Calculated properties

trigonal HfSe5Te5Ti4 [P3m1], neutral selenium vacancy (site 1 of 5), 45-atom cell | DFT-LDA | DOS within ~0.4 eV of EF: 0.557 states/eV per atom
cubic AlNbRu2 [Fm-3m], substitutional palladium on the aluminum site, 1 in 8 | BEEF-vdW | DOS within ~0.4 eV of EF: 0.427 states/eV per atom
ilmenite-type CaO3Sn, substitutional bismuth on the calcium site, 1 in 8 | r2SCAN+D3(BJ) | substitution energy E_sub: 6.9 eV
monoclinic BaP3Pt2 [P2_1/c] | HSE06 hybrid DFT | calculated bandgap: 0.5 eV
Rb2Ni3S4 [Fmmm], neutral S vacancy, 36-atom cell | DFT (PBEsol) | calculated widest DOS gap near the Fermi level EF: 0.652 eV | calculated gap between the highest occupied and lowest unoccupied levels: 0.652 eV
monoclinic Ga2O7V2(110) slab [C2/m], 4.9 Å film | HISS (remark: doubtful: the cells may be in different spin or electronic states, so their differences needn't come from the stated change) | calculated bandgap: 3.2 eV
tetragonal Ag2CuMg(100) slab [I4/mmm], 10.0 Å film | DFT-LDA | vacuum work function: 4.3 eV
orthorhombic N7Sc4Y3 [Imm2], substitutional carbon on the nitrogen site (site 3 of 7), 1 in 14 | r2SCAN meta-GGA | substitution energy E_sub: 4.0 eV